Calculated properties

clean W(110), reaction [C5H7O2]* + MoCp2H2 → H* + [C5H7O2]MoH(C5H5)2* (MoCp2H2 = bis(cyclopentadienyl)dihydridomolybdenum) at a full inhibitor layer of acetylacetone (enol) (bound by Hacac → C5H7O2* + ½ H2; 2.7 per nm²), supercell area 1.48 nm², p_gas = 10 Pa by transition-state theory on rev-vdW-DF2//r2SCAN+rVV10 (remark: not checked against measurements; from a constrained structure, not a true saddle; the final products' energy is unknown; with estimated vibrations) → log10(net TOF / s⁻¹) at 150 °C, without competing reactions -61.1, log10(net TOF / s⁻¹) at 250 °C, without competing reactions -49.6, log10(net TOF / s⁻¹) at 350 °C, without competing reactions -41.8
pristine TiN(100), HfCl4 adsorbed on a full inhibitor layer of acetic acid (bound by AcOH → C2H3O2* + ½ H2; 5.6 per nm²), less one molecule per cell,, 1.78 nm² surface unit cell by rev-vdW-DF2//r2SCAN+rVV10 (remark: not checked against measurements) → adsorption energy for molecular (undissociated) adsorption, negative if favourable -1.78 eV
clean Ru(0001), reaction TiBr4 → TiBr3* + Br* at a full inhibitor layer of aniline (bound by aniline → C6H6N* + ½ H2; 1.9 per nm²), supercell area 1.57 nm², p_gas = 10 Pa by transition-state theory on r2SCAN+rVV10 (remark: not checked against measurements; from a constrained structure, not a true saddle; with estimated vibrations) → log10(net TOF / s⁻¹) at 250 °C, without competing reactions 4.1, log10(net TOF / s⁻¹) at 400 °C, without competing reactions 4.0, log10(net TOF / s⁻¹) at 550 °C, without competing reactions 4.0
amorphous Al2O3 with 7.2 OH/nm², reaction O-H* + InMe3 → O-InMe2* + CH4 (InMe3 = trimethylindium) at a full inhibitor layer of (dimethylamino)trimethylsilane (bound by SiMe3(NMe2) + H* → SiC3H9* + C2H7N; 2.7 per nm²), less one molecule per cell,, 1.11 nm² surface unit cell by rev-vdW-DF2//r2SCAN+rVV10 (remark: not checked against measurements; one patch of a glass that a learned potential made; the slab has a lower form) → transition-state energy relative to the separated reactants -0.29 eV, ΔE‡ (from the adsorbed state) 0.79 eV, change in transition-state energy due to the inhibitor (inhibited − uninhibited, most favorable site on each) 0.40 eV, reaction energy from the separated reactants to the adsorbed products -2.14 eV, net reaction energy with reactants and products at infinite separation -1.85 eV
clean Mo(110), reaction C4H10O3P* + H2 → BuPO3H2 + H* at a full inhibitor layer of butylphosphonic acid (bound by BuPO3H2 → PC4H10O3* + ½ H2; 5.9 per nm²), supercell area 1.54 nm², p_gas = 10 Pa by transition-state theory on r2SCAN+rVV10 (remark: this method missed its lab check on layers' densities and losses; a higher saddle may lie on the way; a lower path may exist; other bonds change too) → log10 of the reaction probability at 250 °C -12.8
amorphous SiO2 with 4.1 OH per nm², reaction [C6H5O3P]H* + HfCl4 → [C6H5O3P]HfCl3* + HCl at a full inhibitor layer of phenylphosphonic acid (bound by PhPO3H2 + OH* → PC6H6O3* + H2O; 3.4 per nm²), less one molecule per cell,, 1.45 nm² cell by ωB97M-V//r2SCAN+rVV10 (remark: not checked against measurements; from a constrained structure, not a true saddle; one patch of a glass that a learned potential made; the constraint may raise the top; the products lie above the transition state; the slab has a lower form) → transition-state energy relative to the separated reactants -1.76 eV
adsorbate-free (111) surface of CoSi2 whose outermost trilayer is Si-Co-Si, tetrakis(dimethylamido)hafnium adsorbed on a full inhibitor layer of aniline (bound by aniline → C6H6N* + H*; 3.6 per nm²), less one molecule per cell,, 1.10 nm² surface unit cell by transition-state theory on optB88-vdW//r2SCAN+rVV10 (remark: not checked against measurements; with estimated vibrations) → Arrhenius desorption activation energy of the intact molecule at 250 °C 1.10 eV, log10 of the rate coefficient for molecular desorption in s⁻¹ at 150 °C 6.0, log10 of the rate coefficient for molecular desorption in s⁻¹ at 250 °C 8.5, log10 of the rate coefficient for molecular desorption in s⁻¹ at 350 °C 10.2
amorphous HfO2 with 6.7 OH/nm², reaction C5H7O2* + H2O → Hacac + OH* at a full inhibitor layer of acetylacetone (enol) (bound by Hacac + OH* → C5H7O2* + H2O; 3.3 per nm²), 1.19 nm² surface unit cell by HSE06-D3(BJ)//r2SCAN+rVV10 (remark: r2SCAN+rVV10 missed its lab check on layers' densities and losses; a lower path may exist; one patch of a glass that a learned potential made; the saddle may be that of another motion) → ΔE‡ (from the adsorbed state) 2.02 eV, transition-state energy relative to the separated reactants 1.22 eV
amorphous Si3N4 functionalized with fluorine at 4.3 atoms/nm² and NH at 4.3 groups/nm², methoxo(methyl)bis(methylcyclopentadienyl)hafnium adsorbed, 1.16 nm² surface unit cell by transition-state theory on HSE06-D3(BJ)//r2SCAN+rVV10 (remark: not checked against measurements; one patch of a glass that a learned potential made; the slab has a lower form) → Arrhenius desorption activation energy of the intact molecule at 250 °C 1.06 eV, log10 of the rate coefficient for molecular desorption in s⁻¹ at 150 °C 6.4, log10 of the rate coefficient for molecular desorption in s⁻¹ at 250 °C 8.8, log10 of the rate coefficient for molecular desorption in s⁻¹ at 350 °C 10.4, log10 of the rate coefficient for molecular desorption in s⁻¹ at 450 °C 11.6
clean Co(0001), reaction C4H10O3P* + H2O → BuPO3H2 + OH* at a full inhibitor layer of butylphosphonic acid (bound by BuPO3H2 → PC4H10O3* + ½ H2; 5.4 per nm²), 1.47 nm² surface unit cell by rev-vdW-DF2//r2SCAN+rVV10 (remark: r2SCAN+rVV10 missed its lab check on layers' densities and losses; a structure isn't fully relaxed) → reaction energy from the separated reactants to the adsorbed products 0.45 eV, net reaction energy with reactants and products at infinite separation 1.32 eV, desorption energy E_des of the gas-phase product 0.87 eV
amorphous WO3 with 4.1 OH per nm² (a model of tungsten's native oxide), carrying the product of O-H* + Ru(C6H6)(chd) → O-Ru(C6H6)(chd·H)*, reaction Ru(C6H6)(chd·H)* + H2 → RuH(C6H6)* + chd·H2, supercell area 1.46 nm², p_gas = 10 Pa by transition-state theory on rev-vdW-DF2//r2SCAN+rVV10 (remark: not checked against measurements; a lower path may exist; one patch of a glass that a learned potential made; with estimated vibrations) → log10 of the first-order rate constant for reaction of the adsorbed species, in s⁻¹, at 250 °C 6.3
OH-terminated disordered RuO2 layer on Ru(0001) at 3.8 OH/nm², modelling native ruthenium oxide, tetrakis(dimethylamido)molybdenum adsorbed, 1.57 nm² surface unit cell by RPBE//r2SCAN+rVV10 (remark: not checked against measurements; includes a change of the surface's moments; includes a rearrangement of the surface; its electronic state is in doubt; one patch of a glass that a learned potential made) → adsorption energy for molecular (undissociated) adsorption, negative if favourable 0.10 eV
Si(100)-(2×1), with one H on each dimer atom, carrying the product of Si-H* + Ru(EtCp)(dmpd) → Si-Ru(EtCp)* + Hdmpd, H2 adsorbed, supercell area 1.18 nm², p_gas = 10 Pa by transition-state theory on optB88-vdW//r2SCAN+rVV10 (remark: not checked against measurements; the reference surface relaxed to a lower form) → log10 of the equilibrium site occupancy (fraction of sites) by the intact molecule at 250 °C, neglecting reactions -4.6
amorphous TiO2 with 4.1 OH/nm² after O-H* + Mo(cht)(CO)3 → O-Mo(CO)3(cht·H)*, H2 adsorbed, supercell area 1.46 nm², p_gas = 10 Pa by transition-state theory on ωB97M-V//r2SCAN+rVV10 (remark: not checked against measurements; one patch of a glass that a learned potential made) → log10 of the equilibrium site occupancy (fraction of sites) by the intact molecule at 250 °C, neglecting reactions -8.5
amorphous MoO3 with 4.1 OH/nm² (model of the native oxide on Mo), reaction C6H11O* + H2O → C6H12O + OH* at a full inhibitor layer of 3-hexyne (bound by hexyne + H* → C6H11*; 2.7 per nm²), 1.46 nm² surface unit cell by r2SCAN+rVV10 (remark: one patch of a glass that a learned potential made; the reference surface relaxed to a lower form) → Bader atomic charge of the Mo atom taking part in the reaction, at the transition state 2.82 e, Bader atomic charge of the H atom taking part in the reaction, at the transition state 0.65 e
bare WC(0001), W-terminated, reaction Ru(tmm)(CO)3 → Ru(tmm)(CO)2* + CO* (Ru(tmm)(CO)3 = tricarbonyl(trimethylenemethane)ruthenium) at a full inhibitor layer of aniline (bound by aniline → C6H6N* + ½ H2; 3.4 per nm²), less one molecule per cell,, supercell area 0.88 nm², p_gas = 10 Pa by transition-state theory on r2SCAN+rVV10 (remark: not checked against measurements; a higher saddle may lie on the way; a spectator ligand has slipped on or left its metal; the layer has a lower form; with estimated vibrations) → log10 of the prefactor of the reaction from the adsorbed state in s⁻¹ at 250 °C 13.1, log10 of the first-order rate constant for reaction of the adsorbed species, in s⁻¹, at 250 °C 7.8
H-terminated Si0.5Ge0.5(100)-(2×1) (one H per dimer atom), reaction Ge-H* + Ru(tmm)(CO)3 → Ge-Ru(CO)3(tmm·H)* (Ru(tmm)(CO)3 = tricarbonyl(trimethylenemethane)ruthenium), supercell area 1.22 nm², p_gas = 10 Pa by transition-state theory on HSE06-D3(BJ)//r2SCAN+rVV10 (remark: r2SCAN+rVV10 missed its lab check on sticking probabilities; a higher saddle may lie on the way; an unconfirmed saddle; from a constrained structure, not a true saddle; one random arrangement of the alloy) → log10(net TOF / s⁻¹) at 250 °C, without competing reactions -10.2, log10(net TOF / s⁻¹) at 350 °C, without competing reactions -8.4, log10(net TOF / s⁻¹) at 450 °C, without competing reactions -7.2
pristine TiC(100), reaction Ru(EtCp)2 → C14H17Ru* + H* (by C-H scission; Ru(EtCp)2 = bis(ethylcyclopentadienyl)ruthenium) at a full inhibitor layer of butanethiol (bound by BuSH → C4H9S* + H*; 2.5 per nm²), less one molecule per cell,, supercell area 1.21 nm², p_gas = 10 Pa by transition-state theory on r2SCAN+rVV10 (remark: not checked against measurements; an unconfirmed saddle; with estimated vibrations) → Arrhenius activation energy at 250 °C, relative to the adsorbed state 2.11 eV, log10 of the prefactor of the reaction from the adsorbed state in s⁻¹ at 250 °C 13.1, log10 of the first-order rate constant for reaction of the adsorbed species, in s⁻¹, at 250 °C -7.2, base-10 logarithm of the reverse rate coefficient in s⁻¹ at 250 °C 3.7, log10 of the forward turnover frequency in s⁻¹ at 250 °C, neglecting the reverse reaction -10.6
wurtzite CoO(0001) with 5.7 bridging OH per nm² (a model of cobalt's native oxide), reaction Mo(C6H6)2 → Mo(C6H6)* + C6H6, 1.40 nm² cell by HSE06-D3(BJ)//r2SCAN+rVV10 (remark: not checked against measurements) → desorption energy E_des of the gas-phase product 0.06 eV
amorphous Ta2O5 with 4.7 OH per nm², reaction Ru(tmm)(CO)3 → Ru(tmm)(CO)2* + CO (Ru(tmm)(CO)3 = tricarbonyl(trimethylenemethane)ruthenium) at a full inhibitor layer of butylphosphonic acid (bound by BuPO3H2 + OH* → PC4H10O3* + H2O; 4.7 per nm²), 1.27 nm² cell, gas at 10 Pa by transition-state theory on ωB97M-V//r2SCAN+rVV10 (remark: not checked against measurements; a structure isn't fully relaxed; from a constrained structure, not a true saddle; one patch of a glass that a learned potential made; other bonds change too; the final products' energy is unknown; the inhibitors move aside, over an unknown barrier; the slab has a lower form; with estimated vibrations) → log10(net TOF / s⁻¹) at 150 °C, without competing reactions -113.4, log10(net TOF / s⁻¹) at 250 °C, without competing reactions -91.9, log10(net TOF / s⁻¹) at 350 °C, without competing reactions -77.2
clean Cu(111), Co(CO)3(NO) adsorbed on a full inhibitor layer of butanethiol (bound by BuSH → C4H9S* + ½ H2; 6.1 per nm²), less one molecule per cell,, supercell area 1.48 nm², p_gas = 10 Pa by transition-state theory on rev-vdW-DF2//r2SCAN+rVV10 (remark: not checked against measurements; with estimated vibrations) → log10 of the equilibrium site occupancy (fraction of sites) by the intact molecule at 250 °C, neglecting reactions -9.6
clean tetragonal W2N(001) with a β-Mo2N-type structure, HfCl4 adsorbed on a full inhibitor layer of (dimethylamino)trimethylsilane (bound by SiMe3(NMe2) → SiC5H14N* + ½ H2; 2.0 per nm²), 1.46 nm² surface unit cell by r2SCAN+rVV10 (remark: its electronic state is in doubt; the slab has a lower form) → nearest-neighbor distance from the molecule's Cl to surface W 2.48 Å
clean Rh(111), reaction Ru(EtCp)2 → C14H17Ru* + H* (by C-H scission; Ru(EtCp)2 = bis(ethylcyclopentadienyl)ruthenium) at a full inhibitor layer of aniline (bound by aniline → C6H6N* + ½ H2; 3.0 per nm²), 0.99 nm² surface unit cell by r2SCAN+rVV10 (remark: r2SCAN+rVV10's magnetism here may be an artefact) → r‡(C–H) for the reacting atoms 1.66 Å, r‡(H–Rh) for the reacting atoms 1.70 Å, r‡(C–Rh) for the reacting atoms 2.09 Å
Ge(100)-2×1:H, with a single H on every dimer atom, reaction Ge-H* + SiCl4 → Ge-Cl* + SiHCl3, supercell area 1.28 nm², p_gas = 10 Pa by transition-state theory on optB88-vdW//r2SCAN+rVV10 (remark: r2SCAN+rVV10 missed its lab check on sticking probabilities) → log10(net TOF / s⁻¹) at 150 °C, without competing reactions -11.1, log10(net TOF / s⁻¹) at 250 °C, without competing reactions -8.9, log10(net TOF / s⁻¹) at 350 °C, without competing reactions -7.4, log10(net TOF / s⁻¹) at 450 °C, without competing reactions -6.2
bare cubic-phase TaN(100) with a distortion, reaction pyridine → C5H4N* + H* (by C-H scission, with the H going to the surface's N), 1.54 nm² surface unit cell by optB88-vdW//r2SCAN+rVV10 (remark: not checked against measurements; a structure isn't fully relaxed; its electronic state is in doubt; the ideal slab's distortion is peculiar to this cell) → adsorbed-product state energy with respect to the isolated reactants (with annealing of the surface) -1.31 eV